First-principles data

Calculations on an O atom (bonded to 3 In; 3.54 Å from the defect) at an O vacancy with one H 2.0 Å away (charge -1; as H on metal; the missing O was bonded to 3 In and 1 Zn; the metals nearest to the vacant site are Zn at 1.5 Å, In at 2.0 Å, In at 2.3 Å, In at 2.8 Å and In at 3.0 Å) in amorphous In-Zn-O with In:Zn = 1:1 with DFT (r2SCAN) (remark: not checked against measurements; a learned potential made the glass; it may ionize in a larger cell; metals trap two of the electrons, and in HSE06 such forms are almost never as stable as charge +1; without the cell's charged background, about 0.2 eV higher per unit of positive charge; with the core hole its sign may differ) yield an initial-state O 1s binding-energy shift (relative to its element's mean in the defect-free film) of -0.21 eV and an initial-state O 1s binding-energy shift (relative to the same atom without the defect) of 0.03 eV.